First-principles data

We ran hybrid DFT (HSE06) on Eu2SeBr2 in P-3m1 and found that its calculated Eg is 1.89 eV.